Simulation summary

| Compound | Space group | Case | Functional | Result |
|---|---|---|---|---|
| Be2Si2BiAs3 | C2 | - | PBEsol+D3(BJ) | median energy of the optical transitions 3.731 eV |
| Ag3Mg2F7 | I4/mmm | at a pressure of 16 GPa | HSE | calculated band gap 3.59 eV |
| CsSnSb | P6_3mc | - | HSE | calculated smallest direct gap 0.576 eV |
| BaLaMn2S5 | P4/mmm | at a pressure of 8 GPa | PBEsol+SOC | density of states within about 0.2 eV of the Fermi level 0.363 states/eV per atom; largest spin moment on one atom 2.872 μB; largest orbital moment on one atom, in size 0.011 μB |
| Nb3In | Pm-3n | uniaxial [110] strain of +1.5% | WC | density of states within about 0.2 eV of the Fermi level 1.499 states/eV per atom |
| BaSrNi2Zn2Ge4 | C222 | at 8 GPa | GGA-PBEsol | density of states within about 0.2 eV of the Fermi level 0.468 states/eV per atom |
| Ni7Au2 | P-62m | - | BLYP | density of states within about 0.2 eV of the Fermi level 1.849 states/eV per atom; spin polarisation near the Fermi level -81.25 %; largest spin moment on one atom 0.759 μB |
| Mo5SSe4Te5 | P3m1 | - | HSE | calculated band gap 0.00 eV |